At the r2SCAN+rVV10 level, the ligand transfer F* + Ga(CH3)3 → CH3* + GaF(CH3)2, which hands CH3 to a top Ga atom (originally bonded to 3 F and 2 O) on (010) surface of fluorinated β-Ga2O3, 11.6 F atoms/nm² (1.37 nm² supercell) (remark: this method missed its lab check on barriers; no saddle was found; the barrier from the intact adsorbed state is unknown; the surface is metastable, as it has a lower form) shows a transition-state energy relative to the initial state of the path of 0.00 eV. According to r2SCAN ΔSCF on r2SCAN+rVV10 geometries, an S atom (in C4H9S; bonded to C, and to 3 Ru of the surface) of reacted BuSH (split into C4H9S (on Ru) and H (on Ru)) on pristine Ru(0001) (surface coverage 0.99 nm⁻²) (remark: its lab check passed, but had no case like this; other products may be lower) has a S 2p3/2 core-electron binding energy (CEBE) from E_F on a scale anchored to one measured line of 162.75 eV. According to transition-state theory on rev-vdW-DF2//r2SCAN+rVV10, tricarbonyl(trimethylenemethane)ruthenium adsorbed on a full inhibitor layer of butanoic acid (bound by nPrCOOH + NH2* → C4H7O2* + NH3; 4.3 per nm²) on amorphous Si3N4 with 4.3 NH2 and 4.3 NH per nm² (1.16 nm² cell, gas at 10 Pa) (remark: not checked against measurements; one patch of a glass that a learned potential made; the slab has a lower form; with estimated vibrations) has a log10 of the equilibrium fractional coverage of the molecular (non-dissociated) precursor state at 250 °C, ignoring its reactions of -9.6. At the HSE06 (relaxed in HSE06) level, interstitial O in amorphous InGaZnO4 of low density (5.24 g/cm³) (at a site where it rests at charge 0 as a peroxide ion, with O bonded to Ga at 1.94 Å, Ga at 1.97 Å, and O bonded to Zn at 1.97 Å, In at 2.34 Å, Fermi level at the conduction band minimum, against ½O2) (remark: a learned potential made the glass; not checked against measurements, and a related check on crystals missed; one site in one model) shows an E^f (q = 0) of 0.92 eV. At the r2SCAN-D4/SMD//B3LYP-D4 level, the Si(OH)3-NH2 + H3O⁺ acid hydrolysis reaction in water (Si–N cleavage, silicon nitride cluster model) (no further explicit waters, etchant at 1 mol/L, associative path) (remark: this method missed its lab check; the change with temperature is unreliable; with so few waters the separated reactants lie too high, so the etchant seems too reactive; ωB97M-V's Si-N barriers are far below those from measured etch rates) shows a log10 of the reaction rate per bond in 1/s from the Eyring equation at 80 °C with 1 M etchant of 2.0 and a log10 of the reaction rate per bond in 1/s from the Eyring equation at 160 °C with 1 M etchant of 4.1. At the ωB97X-D3(BJ) level, gaseous BCl3(NH3) (name: amminetrichloroboron) shows a B–Cl interatomic distance (central atom to ligand) of 1.827 Å, a B–N separation of 1.622 Å, a smallest angle between two B–Cl bonds at the same B atom of 113 deg, a maximum Cl-B-Cl angle of 114 deg and a Cl–B–N interatomic angle of 105 deg. At the PBEsol + Boltzmann transport with a constant mean free path level, PdBaAs (P-6m2) (r2SCAN-relaxed structure) (remark: not checked against measurements; without dispersion, so weakly bound layers or chains may lie too far apart) shows a three-axis average of the transverse orbital MR at a field-mean free path product of 100 T nm of 0.19 %, a three-axis average of the transverse orbital MR at a field-mean free path product of 1000 T nm of 12 %, an orbital Δρ/ρ (B ∥ I, three-axis average, Bℓ = 100 T nm) of 0.091 % and an orbital Δρ/ρ (B ∥ I, three-axis average, Bℓ = 1000 T nm) of 2.9 %. At the r2SCAN level, diffusion of interstitial Br in Al2Cu (I4/mcm) (at the highest saddle for diffusion along [001], Br next to 5 Al, host Al displaced off the lattice sites) shows a Bader charge on Br of -1.16 e and a Br Bader volume of 22.2 Å³. At the HSE06 ΔSCF on r2SCAN+rVV10 geometries level, a C atom (bonded to H and 2 C; C-C 1.39 Å; the higher in binding energy of 2 such; one of 2 alike) of gaseous benzenethiol (PhSH) (molecule in isolation) shows a C 1s ionization potential (IP, relative to vacuum, aligned to one experimental line) of 290.42 eV and a C 1s BE shift from C with 4 bonded H neighbors in CH4 vapor of -0.42 eV. At the transition-state theory on r2SCAN-D4//PBE0-D3(BJ) with Lindemann falloff level, the gas-phase reaction SiCl3OCH(CH3)2 → CH3CHCH2 + SiCl3OH (remark: the same calculation in ωB97M-V missed its lab check on main-group rates) shows a log10 k(T, p) in s⁻¹ for T = 300 °C, p = 100 Pa, bath gas N2 of -4.7. At the harmonic transition-state theory on rev-vdW-DF2 level, the reaction Ti(N(CH3)2)(NH2)(Cp)* + H* → Ti(NH2)(Cp)* + HN(CH3)2* on N/Ti-terminated TiN(100) (remark: this method missed its lab check on barriers; the saddle is only one stage's, and another may be higher; DFT didn't follow the whole path) shows a base-10 logarithm of the per-site forward rate constant in s⁻¹ at 200 °C and unit coverages of -2.3, a base-10 logarithm of the per-site forward rate constant in s⁻¹ at 300 °C and unit coverages of 0.4, a base-10 logarithm of the per-site forward rate constant in s⁻¹ at 400 °C and unit coverages of 2.2 and a log10 of the reverse rate constant in s⁻¹ at 300 °C, per site at unit coverages of 3.8. At the LDA level, Hf0.5Zr0.5O2 (polar orthorhombic Pca2₁) doped with Mg on 6.25% of the cation sublattice and charge-balanced by vacancies on 3.12% of O sites (single-domain (001) epitaxial film at 0% in-plane biaxial strain, single Hf15Zr15Mg2O62 SQS, 1 ∥ long axis, 3 ∥ polarization defined relative to the fluorite phase) (remark: not checked against measurements) shows a C44 of 70 GPa, a C55 of 78 GPa and a C66 of 103 GPa. According to transition-state theory on r2SCAN+rVV10, the reaction Si-N + H2 → Si-H + H-N of one molecule with one Si-N bond in Si2N2O (amorphous) (attack at Si bearing 1 O and 3 N, one 1.75 Å bond chosen as representative, leaving N attached to 3 Si with its other bonds 119° and 132° from it) (remark: not checked against measurements; a learned potential made the glass; other bonds change too; the highest of 2 saddles; no tunnelling or back reaction) has a common logarithm of the preexponential factor A in s⁻¹ (T = 25 °C, zero-point contribution included) of 12.2, a log10(k/s⁻¹) at 400 °C, with the molecule already next to the bond of -6.1, a log10 of the number of reactions per bond per second at 400 °C when equilibrated with the gas at 1 bar of -16.0, a common logarithm of the preexponential factor A in s⁻¹ (T = 400 °C, zero-point contribution included) of 12.2, a log10(k/s⁻¹) at 900 °C, with the molecule already next to the bond of 1.6 and a log10 of the number of reactions per bond per second at 900 °C when equilibrated with the gas at 1 bar of -6.5. At the PBEsol ΔSCF on r2SCAN+rVV10 geometries level, a surface Co atom (bonded to 7 Si, and to Si of the adsorbate; 0.5 Å below the adsorbate-free surface's top heavy atom) beside reacted SiH2I2 (split into SiH2 (on Co and Si) and 2 × I (on Co and Si)) on bare CoSi2(111), ending in a Si-Co-Si trilayer (coverage 0.91 per nm²) (remark: its lab check passed, but had no case like this; its calibration, in a metal, may not carry over; other products may be lower) shows a Co 2p3/2 core-electron binding energy (CEBE) from E_F on a scale anchored to one measured line of 778.60 eV. At the RPBE//rev-vdW-DF2 level, MoF* → Mo* + F* on C-precovered Mo(110) (8.9 C/nm²) (supercell area of 1.12 nm²) (remark: the layer has a lower arrangement that the search missed; the barrier may be too high, as the path starts above the reactants' lowest state; the surface itself rearranges; the layer rearranges into a higher form than its reference, and a lower one may exist; may include a further rebuilding of the surface; the barrier may be too low, as DFT didn't follow the whole path) shows a TS energy shift, covered minus clean surface, gas-referenced of -0.92 eV. At the transition-state theory on rev-vdW-DF2//r2SCAN+rVV10 level, tricarbonyl(trimethylenemethane)ruthenium adsorbed on a full inhibitor layer of 3-hexyne (bound by hexyne + H* → C6H11*; 2.5 per nm²) on a-HfO2 slab with 6.7 surface OH per nm² (surface cell area 1.19 nm², p = 10 Pa) (remark: not checked against measurements; one patch of a glass that a learned potential made; with estimated vibrations) shows a log10 of the equilibrium fractional coverage of the molecular (non-dissociated) precursor state at 250 °C, ignoring its reactions of -9.0. At the PBEsol level, interstitial La in LaSi2 (I41/amd) (remark: not checked against measurements; its lowest form is La on Si's site plus Si interstitial) shows an E_f,eff (300 °C, stoichiometric composition) of 6.99 eV and a pairing energy (isolated defects minus complex) for La on Si's site and Si interstitial of 1.21 eV. According to r2SCAN, an O atom (bonded to 2 In and 1 Ga; 3.26 Å from the defect) at an O vacancy holding one H (charge +1; as H on metal; the missing O was bonded to 2 In and 1 Ga; nearest metals Ga at 1.7 Å, In at 2.1 Å, In at 2.8 Å, Ga at 3.1 Å and Ga at 3.2 Å) in indium gallium oxide (amorphous, 1 In per 1 Ga) (remark: not checked against measurements; a learned potential made the glass; without the cell's charged background, about 0.2 eV higher per unit of positive charge; with the core hole its sign may differ) has an initial-state O 1s binding energy relative to the average for oxygen in the defect-free film of 0.02 eV and an initial-state contribution to the O 1s binding energy shift, referenced to the same atom with no defect present of 0.05 eV. According to transition-state theory on HSE06-D3(BJ)//r2SCAN+rVV10, (tert-butyl)(dimethylamino)dimethylsilane adsorbed on a-Al2O3 slab with 7.2 surface OH per nm² (surface cell area 1.11 nm²) (remark: not checked against measurements; one patch of a glass that a learned potential made; the slab has a lower form) has an Arrhenius E_des for intact molecular desorption at 250 °C of 1.06 eV, a log10 of the molecular desorption rate constant in s⁻¹ at 150 °C of 6.4, a log10 of the molecular desorption rate constant in s⁻¹ at 250 °C of 8.8, a log10 of the molecular desorption rate constant in s⁻¹ at 350 °C of 10.5 and a log10 of the molecular desorption rate constant in s⁻¹ at 450 °C of 11.6. At the rev-vdW-DF2 level, AlH2Cl on the Al/Co-terminated (110) surface of CoAl shows a shortest interfacial Al–Co bond, adsorbate Al to surface Co of 2.32 Å, a nearest-neighbour distance from adsorbate Al to surface Al of 2.79 Å, a shortest interfacial H–Co bond, adsorbate H to surface Co of 1.53 Å, an Al-Cl bond length of the adsorbed species of 2.10 Å and an Al-H bond length of the adsorbed species of 2.01 Å. According to r2SCAN on HSE06 geometries, Ti-site Fe in rutile (TiO2) (charge +1, spin 3/2, about C2v symmetry, nucleus: O with 3 Ti at 1.92 to 2.03 Å, 3.54 Å from the atom with the most spin, mean of 2 alike) (remark: this charge is never the stable one; the ground state is unsure; the sign means little, as η is near 1) has a ¹⁷O quadrupolar coupling constant C_Q of -1.35 MHz. At the HSE06 level, a near-interface O vacancy in a-Al2O3/β-Ga2O3(-201) (1.1 Å into the amorphous Al2O3 from interface 1, total charge +2, reaction: H in the O vacancy + H on a nearby anion → the vacancy + H2) (remark: one path at one site in one model; the products have a lower arrangement; not checked against measurements) shows a reverse barrier of 0.26 eV. According to r2SCAN+rVV10, GeH4 on α-quartz SiO2(0001) with 9.7 geminal silanols per nm² (non-dissociative adsorption, θ = 0.70 nm⁻²) (remark: this method missed its lab check) has an adsorbate binding energy E_b (more negative = stronger binding) of -0.21 eV. At the HSE06 on r2SCAN+rVV10 geometries level, magnesium-doped wurtzite ZnO (33.3% of cation sites) ((0001) film, biaxial strain ε = 0%, one Zn32Mg16O48 quasirandom cell, lowest-lying unconstrained +P to −P path found, 48 f.u.) (remark: not checked against measurements) shows a ferroelectric switching energy barrier of 52.3 meV per formula unit. At the PBEsol level, B33 NiHf (r²SCAN geometry, a < c < b setting) shows an average Fermi velocity of 4.16 ×10⁵ m/s. At the r2SCAN level, P21/c HfO2 with 6.25% of the cations replaced by Nd, charge-balanced by O vacancies at 1.56% site concentration (0 GPa, Hf30Nd2O63 quasirandom supercell, single configuration) (remark: not checked against measurements) shows a mean electronic dielectric constant of 4.52. According to PBEsol, Hf0.5Zr0.5O2 (polar orthorhombic Pca2₁) doped with Eu on 6.25% of the cation sublattice and charge-balanced by vacancies on 1.56% of O sites (0 GPa, Hf15Zr15Eu2O63 quasirandom supercell, single configuration) has a ⟨ε^S⟩, static relative permittivity of 24.5, a low-frequency dielectric constant along [100], the long axis, at constant strain of 21.3, a κ along b (static, fixed strain) of 26.2 and a static dielectric tensor component ε_33 at fixed strain, with 3 along the polar axis c of 25.9. According to HSE06-D3(BJ) on r2SCAN+rVV10 geometries, a 3-layer stack of GaS in AbbA BccB AbbA stacking (registry given bottom first, anions in caps) (remark: not checked against measurements) has a Δφ (electrostatic potential in vacuum, above minus below) of 0.0 mV and a 2D polarization P_z (+z upward, normal to the layers) of 0.000 pC/m. According to ωB97M-V//r2SCAN+rVV10, the reaction [C4H9S]* + Ru(EtCp)2 → EtCp* + [C4H9S]Ru(EtCp) (Ru(EtCp)2 = bis(ethylcyclopentadienyl)ruthenium) at a full inhibitor layer of butanethiol (bound by BuSH + OH* → C4H9S* + H2O; 3.1 per nm²), less one molecule per cell, on a-Ta2O5 slab with 4.7 surface OH per nm² (surface cell area 1.27 nm²) (remark: not checked against measurements; from a constrained structure, not a true saddle; one patch of a glass that a learned potential made; the products lie above the transition state; the slab has a lower form) has an E_TS − E(separated reactants) of 0.95 eV. According to transition-state theory on PBE0-D3(BJ) with Lindemann falloff, the gas-phase reaction Al(CH3CH(CH2)CH3)2Br → Al(CH3CH(CH2)CH3)(CH3)Br + CH3CHCH2 (remark: the same calculation in ωB97M-V missed its lab check on main-group rates) has a log10 k(T, p) in s⁻¹ for T = 300 °C, p = 100 Pa, bath gas N2 of -0.4. At the DD-PBE0 on HSE06 geometries level, Au on Si's site in diamond cubic Si (Fd-3m) (charge 0, spin 1/2, about C1 symmetry, nucleus: Si with 4 Si at 2.35 to 2.36 Å, 3.81 Å from the atom with the most spin) (remark: not the lowest state that a search found; the ground state is unsure) shows an integrated spin magnetization in the atom's Voronoi volume of 0.033 electrons. At the PBEsol ΔSCF on r2SCAN+rVV10 geometries level, a Zr atom (in C8H23N4Zr; bonded to H and 4 N, and to 2 W of the surface) of reacted Zr(NMe2)4 (split into C8H23N4Zr (on W) and H (on W)) on pristine W(110) (surface coverage 0.88 nm⁻²) (remark: its lab check passed, but had no case like this; its calibration, in a metal, may not carry over; other products may be lower; less sure for a transition metal in a compound) shows a Zr 3d5/2 core-electron binding energy (CEBE) from E_F on a scale anchored to one measured line of 179.89 eV.